Calculated properties

- KNaCuAsO4 (I-4): r²SCAN electronic permittivity by r2SCAN 3.36
- BeB2O4 (I-4): r²SCAN electronic permittivity by r2SCAN 2.98
- HgGeF6 (R-3): r²SCAN electronic permittivity by r2SCAN 2.48
- sodium cadmium bromide Na2CdBr4 (Cmmm): r²SCAN electronic permittivity by r2SCAN 3.07
- Nb3TeIBr3Cl3 (Cm): r²SCAN electronic permittivity by r2SCAN 6.41
- Th(CN2)2 (Fddd): r²SCAN electronic permittivity by r2SCAN 4.81
- MgBe3O4 (P-43m): r²SCAN electronic permittivity by r2SCAN 2.95
- Cs2TlAs3P4 (Pnma): r²SCAN electronic permittivity by r2SCAN 6.28
- AgMgBe2AlTe5 (P1): r²SCAN electronic permittivity by r2SCAN 6.87
- Al2Ti3Si2O13 (P31m): r²SCAN electronic permittivity by r2SCAN 3.85
- Sr4V2O4(Se2O5)(SeO3)4 (Fdd2): r²SCAN electronic permittivity by r2SCAN 3.38
- MgTiAs2O6 (P3m1): r²SCAN electronic permittivity by r2SCAN 4.35
- Y2Zr2O7 pyrochlore: r²SCAN electronic permittivity by r2SCAN 4.37
- Mg4HfN4 (P-1): r²SCAN electronic permittivity by r2SCAN 5.28
- magnesium gallium sulfide MgGa2S4 (Fd-3m): r²SCAN electronic permittivity by r2SCAN 6.12
- MgZnSi2N4 (P21): r²SCAN electronic permittivity by r2SCAN 4.44